TiCp2Cl2 adsorbed on α-cristobalite SiO2(101) with 4.9 single silanols per nm², associative (non-dissociative) adsorption at 0.61 nm⁻² | RPBE-D3//r2SCAN+rVV10 (remark: the same calculation in r2SCAN+rVV10 missed its lab check) | adsorption energy (negative if bound): -0.80 eV
ClF3 adsorbed on the hydroxylated monoclinic HfO2 (-111) surface (2.3 terminal OH/nm² and 2.3 bridging OH/nm²), associative (non-dissociative) adsorption at 0.76 nm⁻² | ωB97M-V//r2SCAN+rVV10 (remark: not checked against measurements; partly dissociated, with a bond stretched by over 18%; at best metastable, as a reacted form is lower in r2SCAN+rVV10) | adsorption energy (negative if bound): -1.64 eV
HCl on clean Si(100)-p(2×2) with buckled dimers, associative (non-dissociative) adsorption at 0.85 nm⁻² | r2SCAN+rVV10 (remark: this method missed its lab check; at best metastable, as a reacted form is lower in r2SCAN+rVV10) | adsorption energy (negative if bound): -0.41 eV
AlMeCl2 adsorbed on hydroxylated α-Al2O3(0001), with 15.3 bridging OH per nm², associative (non-dissociative) adsorption at 0.73 nm⁻² | ωB97M-V//r2SCAN+rVV10 (remark: not checked against measurements; counts from the monomer, though the vapour can be largely dimers) | adsorption energy (negative if bound): -2.27 eV